Computed values

r2SCAN ΔSCF on r2SCAN+rVV10 geometries predicts that a Si atom (in H2ISi; bonded to 2 H and I, and to O of the surface) of reacted SiH2I2 (split into H2ISi (on Cu and O) and I (on Cu)) on clean Cu2O(111) surface (adsorption density 0.81 nm⁻²) (remark: not checked against measurements; another termination may be more stable; the surface is metastable, as it has a lower form; includes a rearrangement of the slab; other products may be lower) has a Si 2p3/2 initial-state CLS (vs. Si bonded to 2 H and 2 I in gas-phase SiH2I2) of 0.52 eV.
r2SCAN ΔSCF on r2SCAN+rVV10 geometries gives a Si atom (in C4H12NSi; bonded to 2 H and N, and to N of the surface) of the adsorbed product of the step N-H* + SiH2(NEt2)2 → N-SiH2(NEt2)* + HNEt2 on TiN(111), with a full layer of NH in the places of the next N (coverage 1.08 per nm²) (remark: not checked against measurements; an idealized termination; the product may have lower forms) an initial-state part of the Si 2p3/2 shift (relative to Si bonded to 2 H and 2 N in gaseous SiH2(NEt2)2, after adding the adsorbate-free surface's work function) of -0.55 eV.